Simulation summary

Calculations on the reaction C3H4F3S* → C3H3F3 + SH* at a full inhibitor layer of CF3C2H4SH (bound by CF3C2H4SH → C3H4SF3* + ½ H2; 5.7 per nm²) on clean (0001) surface of ruthenium (1.57 nm² cell) with transition-state theory on optB88-vdW//r2SCAN+rVV10 (remark: r2SCAN+rVV10 missed its lab check on layers' densities and losses; with estimated vibrations) yield a Arrhenius activation energy of the forward reaction (250 °C) of 1.85 eV, a log10 of the rate constant of the forward reaction in s⁻¹ (250 °C) of -4.7 and a log10 of the reverse rate constant in s⁻¹ (250 °C) of 7.5.